First-principles data

HSE06 ΔSCF on r2SCAN+rVV10 geometries gives an F atom (bonded to Mo; F-Mo 1.84 Å; one of 2 alike) of intact adsorbed MoF6 on hydroxylated m-HfO<sub>2</sub>(001) slab with 7.6 bridge-bonded OH per nm² of surface (coverage 0.95 per nm²) (remark: its lab check passed, but had no case like this; at best metastable, as a reacted form is lower; less sure, as electrons probably drifted into a level that the hole pulls down) a F 1s core ionization energy (relative to the vacuum level of the surface with no adsorbate, calibrated using one experimental peak) of 690.34 eV.